Calculated properties

- gas-phase dissociation Rh(iPr-amd)(CO) → Rh(CO) + iPr-amd, iPr-amd: N,N'-diisopropylacetamidinato: r²SCAN-D4//ωB97X-D3(BJ) (remark: not checked against measurements) bond dissociation energy at 0 K 3.37 eV
- the gas-phase dissociation IrI(CO)3 → IrI(CO)2 + CO: B2GP-PLYP-D3(BJ)//ωB97X-D3(BJ) (remark: not checked against measurements) bond dissociation energy at 0 K 1.66 eV